Calculated properties

| Crystal | Symmetry | Theory | Volume [Å3/atom] |
|---|---|---|---|
| SrReN3 (strontium rhenium nitride) | Cc | BEEF-vdW | 20.6 |
| AuSiP | P6_3mc | optB86b-vdW | 20.3 |